{"compound": "hydrogenated amorphous silicon carbide (SiC:H) with 42% H (modelled as Si40C44H60)", "system": "one CH4 molecule, at one cell's bottleneck, centred 1.55 Å from the nearest atom of the undisturbed glass, closest contact H to H 1.59 Å", "method": "r²SCAN+rVV10", "remark": "not checked against measurements; the glass is a bond-switching model", "permeation energy barrier ΔE_perm (top of the easiest pathway through the glass, with the free gas as zero) [eV]": 1.62, "migration energy E_m (deepest site to the peak of the lowest-barrier path across the glass) [eV]": 1.54, "ZPE correction to the permeation barrier [eV]": 0.13}
{"compound": "OSG (SiCOH) with two methyl groups per three Si atoms (modeled as Si27C18O45H54)", "system": "one NH3 molecule", "method": "rev-vdW-DF2 on r²SCAN+rVV10 geometries", "remark": "not checked against measurements; the glass is a bond-switching model; in some cells a lower path may be missing, or what the saddle joins is unconfirmed, or the barrier is only a lower bound for its path, or the top is approximate, as no saddle converged", "median activation energy of permeability for 5 model cells (peak of the lowest-barrier path across the glass, gas-phase reference) [eV]": 0.05, "median migration energy E_m of 5 model cells (deepest site to the peak of the lowest-barrier path across the glass) [eV]": 0.38}
{"compound": "a-Si:H supercell of composition H12Si108 (hydrogen atomic fraction 10%)", "system": "one NO molecule, bottleneck of one cell, d(center–nearest atom) = 1.35 Å in the unperturbed host, guest–host d_min = 2.09 Å for O···H", "method": "rev-vdW-DF2 on r²SCAN+rVV10 geometries", "remark": "not checked against measurements; a learned potential made the glass; the search can miss sites where the gas takes an electron or reacts; for the intact gas, which may also react with the glass; the gas reacts beyond the saddle", "permeation energy barrier ΔE_perm (top of the easiest pathway through the glass, with the free gas as zero) [eV]": 1.10, "migration energy E_m (deepest site to the peak of the lowest-barrier path across the glass) [eV]": 1.26}
{"compound": "organosilicate glass (SiCOH) with CH3/Si = 1/3 (Si30C10O55H30 model)", "system": "one NO molecule, bottleneck of one cell, d(center–nearest atom) = 1.8 Å in the unperturbed host, guest–host d_min = 2.44 Å for O···H", "method": "PBE0-D3(BJ) on r²SCAN+rVV10 geometries", "remark": "not checked against measurements; the glass is a bond-switching model; the search can miss sites where the gas takes an electron or reacts; the top is approximate, as no saddle converged", "permeation energy barrier ΔE_perm (top of the easiest pathway through the glass, with the free gas as zero) [eV]": 0.00, "migration energy E_m (deepest site to the peak of the lowest-barrier path across the glass) [eV]": 0.24}
{"compound": "Si22C22O33H66 supercell representing low-k OSG (SiCOH) with one terminal methyl per Si", "system": "one He atom", "method": "rev-vdW-DF2 on r²SCAN+rVV10 geometries", "remark": "not checked against measurements; the glass is a bond-switching model; in some cells the top is approximate, as no saddle converged", "median activation energy of permeability for 5 model cells (peak of the lowest-barrier path across the glass, gas-phase reference) [eV]": 0.20, "median migration energy E_m of 5 model cells (deepest site to the peak of the lowest-barrier path across the glass) [eV]": 0.25}
{"compound": "SiO2 in the amorphous state", "system": "one CH4 molecule", "method": "r²SCAN on r²SCAN+rVV10 geometries", "remark": "not checked against measurements; a learned potential made the glass", "median activation energy of permeability for 5 model cells (peak of the lowest-barrier path across the glass, gas-phase reference) [eV]": 1.72, "median migration energy E_m of 5 model cells (deepest site to the peak of the lowest-barrier path across the glass) [eV]": 1.77}
{"compound": "organosilicate glass (SiCOH) with 25% of the bridging O atoms replaced by CH2 (Si32C16O48H32 supercell)", "system": "one H2 molecule, passing through a ring of 9 Si, 1 C and 8 O at one cell's bottleneck, centered 2.17 Å from the nearest atom of the glass before gas insertion, closest approach H to H 2.06 Å", "method": "PBE0-D3(BJ) on r²SCAN+rVV10 geometries", "remark": "not checked against measurements; the glass is a bond-switching model", "permeation energy barrier ΔE_perm (top of the easiest pathway through the glass, with the free gas as zero) [eV]": 0.29, "migration energy E_m (deepest site to the peak of the lowest-barrier path across the glass) [eV]": 0.45}
{"compound": "HfSiO4 in the amorphous state", "system": "one Ar atom", "method": "r²SCAN+rVV10", "remark": "not checked against measurements; a learned potential made the glass; in some cells the top is approximate, as no saddle converged", "median activation energy of permeability for 5 model cells (peak of the lowest-barrier path across the glass, gas-phase reference) [eV]": 2.02, "median ZPE-corrected permeation barrier over 5 cells, from the free gas to the highest point of the easiest path through the amorphous network [eV]": 2.05, "median migration energy E_m of 5 model cells (deepest site to the peak of the lowest-barrier path across the glass) [eV]": 2.00, "E_diff incl. ZPE (top of easiest path through the glass vs. lowest site, median of 5 cells) [eV]": 2.00}
{"compound": "H-containing amorphous SiOCN (11 at.% H, simulated as Si40O40N18C10H14)", "system": "one H2 molecule, at one cell's bottleneck, in a ring of 8 Si, 1 C, 2 N and 5 O atoms, centred 2.15 Å from the nearest atom of the undisturbed glass, closest contact H to H 2.09 Å", "method": "r²SCAN on r²SCAN+rVV10 geometries", "remark": "not checked against measurements; the glass is a bond-switching model; the top is approximate, as no saddle converged", "permeation energy barrier ΔE_perm (top of the easiest pathway through the glass, with the free gas as zero) [eV]": 0.15, "migration energy E_m (deepest site to the peak of the lowest-barrier path across the glass) [eV]": 0.19}
{"compound": "fluorine-doped silicate glass (SiOF) with 7 at% F (Si36F8O68 supercell)", "system": "one Ar atom", "method": "PBE0-D3(BJ) on r²SCAN+rVV10 geometries", "remark": "not checked against measurements; the glass is a bond-switching model", "median activation energy of permeability for 5 model cells (peak of the lowest-barrier path across the glass, gas-phase reference) [eV]": 0.76, "median migration energy E_m of 5 model cells (deepest site to the peak of the lowest-barrier path across the glass) [eV]": 0.97}
{"compound": "a-SiN:H with 20 at.% H (Si44N62H26 model)", "system": "one HF molecule, at the limiting constriction of one model cell, a ring with 7 Si and 7 N, centered 0.88 Å from the closest atom of the gas-free glass, tightest contact H–H at 1.09 Å", "method": "PBE0-D3(BJ) on r²SCAN+rVV10 geometries", "remark": "not checked against measurements; the glass is a bond-switching model; for the intact gas, which may also react with the glass", "permeation energy barrier ΔE_perm (top of the easiest pathway through the glass, with the free gas as zero) [eV]": 2.26, "migration energy E_m (deepest site to the peak of the lowest-barrier path across the glass) [eV]": 3.11}
{"compound": "Ta2O5 in the amorphous state", "system": "one Ar atom, in the ring of 5 Ta and 5 O forming one cell's limiting constriction, whose centre lies 1.35 Å from the nearest atom of the undistorted network, shortest contact 2.48 Å for Ar···O", "method": "rev-vdW-DF2 on r²SCAN+rVV10 geometries", "remark": "not checked against measurements; a learned potential made the glass; bonds of the glass change", "permeation energy barrier ΔE_perm (top of the easiest pathway through the glass, with the free gas as zero) [eV]": 3.52, "migration energy E_m (deepest site to the peak of the lowest-barrier path across the glass) [eV]": 3.79}
{"compound": "hydrogen-containing amorphous carbon (36 at.% H, cell formula C96H54)", "system": "one Ne atom", "method": "rev-vdW-DF2 on r²SCAN+rVV10 geometries", "remark": "not checked against measurements; the glass is a bond-switching model", "median activation energy of permeability for 5 model cells (peak of the lowest-barrier path across the glass, gas-phase reference) [eV]": 0.91, "median migration energy E_m of 5 model cells (deepest site to the peak of the lowest-barrier path across the glass) [eV]": 0.94}
{"compound": "amorphous TiO2", "system": "one Ne atom, at one cell's bottleneck, in a ring of 5 Ti and 5 O atoms, centred 1.34 Å from the nearest atom of the undisturbed glass, closest contact Ne to O 2.27 Å", "method": "r²SCAN+rVV10", "remark": "not checked against measurements; a learned potential made the glass; bonds of the glass change; the top is approximate, as no saddle converged", "permeation energy barrier ΔE_perm (top of the easiest pathway through the glass, with the free gas as zero) [eV]": 1.94, "migration energy E_m (deepest site to the peak of the lowest-barrier path across the glass) [eV]": 1.78, "ZPE correction to the permeation barrier [eV]": 0.04}
{"compound": "H-containing amorphous SiBCN (8 at.% H, simulated as Si28B24N54C8H10)", "system": "one CH4 molecule", "method": "r²SCAN on r²SCAN+rVV10 geometries", "remark": "not checked against measurements; the glass is a bond-switching model; for the intact gas, which may also react with the glass", "median activation energy of permeability for 5 model cells (peak of the lowest-barrier path across the glass, gas-phase reference) [eV]": 2.26}
{"compound": "borophosphosilicate glass with a 3:2:14 molar ratio of boron to phosphorus to silicon (model composition Si28B6P4O75)", "system": "one CO molecule, bottleneck of one cell, d(center–nearest atom) = 1.85 Å in the unperturbed host, guest–host d_min = 2.43 Å for C···O", "method": "PBE0-D3(BJ) on r²SCAN+rVV10 geometries", "remark": "not checked against measurements; the glass is a bond-switching model; what the saddle joins is unconfirmed; the top is approximate, as no saddle converged", "permeation energy barrier ΔE_perm (top of the easiest pathway through the glass, with the free gas as zero) [eV]": 1.39, "migration energy E_m (deepest site to the peak of the lowest-barrier path across the glass) [eV]": 1.70}
{"compound": "hydrogenated amorphous SiCN with 39 atomic percent hydrogen (simulated as Si36N22C28H54)", "system": "one H2O molecule, bottleneck of one cell, d(center–nearest atom) = 1.24 Å in the unperturbed host, guest–host d_min = 1.76 Å for H···N", "method": "PBE0-D3(BJ) on r²SCAN+rVV10 geometries", "remark": "not checked against measurements; the glass is a bond-switching model; for the intact gas, which may also react with the glass", "permeation energy barrier ΔE_perm (top of the easiest pathway through the glass, with the free gas as zero) [eV]": 0.82, "migration energy E_m (deepest site to the peak of the lowest-barrier path across the glass) [eV]": 1.50}
{"compound": "hydrogen-free a-SiOC containing 9 at.% carbon (Si42C10O64 cell)", "system": "one Kr atom, bottleneck of one cell, ring = 12 Si + 1 C + 11 O, d(bottleneck center–nearest atom) = 2.78 Å in the unperturbed host, guest–host d_min = 2.90 Å for Kr···O", "method": "r²SCAN+rVV10", "remark": "not checked against measurements; the glass is a bond-switching model", "permeation energy barrier ΔE_perm (top of the easiest pathway through the glass, with the free gas as zero) [eV]": 0.07, "migration energy E_m (deepest site to the peak of the lowest-barrier path across the glass) [eV]": 0.39, "ZPE correction to the permeation barrier [eV]": 0.01}
{"compound": "amorphous GeS2", "system": "one Ar atom, at one cell's bottleneck, centred 2.48 Å from the nearest atom of the undisturbed glass, closest contact Ar to S 3.02 Å", "method": "r²SCAN on r²SCAN+rVV10 geometries", "remark": "not checked against measurements; a learned potential made the glass; the top is approximate, as no saddle converged", "permeation energy barrier ΔE_perm (top of the easiest pathway through the glass, with the free gas as zero) [eV]": 0.92, "migration energy E_m (deepest site to the peak of the lowest-barrier path across the glass) [eV]": 0.90}
{"compound": "Si32P4O74 supercell representing PSG with Si/P = 8", "system": "one N2 molecule, bottleneck of one cell, ring = 6 Si + 1 P + 7 O, d(bottleneck center–nearest atom) = 1.99 Å in the unperturbed host, guest–host d_min = 2.55 Å for N···O", "method": "PBE0-D3(BJ) on r²SCAN+rVV10 geometries", "remark": "not checked against measurements; the glass is a bond-switching model", "permeation energy barrier ΔE_perm (top of the easiest pathway through the glass, with the free gas as zero) [eV]": 1.27, "migration energy E_m (deepest site to the peak of the lowest-barrier path across the glass) [eV]": 1.53}
{"compound": "amorphous SiO2 (OH/Si = 1/6, modeled as Si36O75H6)", "system": "one NH3 molecule", "method": "r²SCAN+rVV10", "remark": "not checked against measurements; the glass is a bond-switching model; in some cells what the saddle joins is unconfirmed, or the barrier is only a lower bound for its path, or a lower path may be missing, or one of the path's saddles is unconfirmed, so the barrier may be too low", "median activation energy of permeability for 5 model cells (peak of the lowest-barrier path across the glass, gas-phase reference) [eV]": 0.23, "median ZPE-corrected permeation barrier over 5 cells, from the free gas to the highest point of the easiest path through the amorphous network [eV]": 0.40, "median migration energy E_m of 5 model cells (deepest site to the peak of the lowest-barrier path across the glass) [eV]": 1.02, "E_diff incl. ZPE (top of easiest path through the glass vs. lowest site, median of 5 cells) [eV]": 1.08}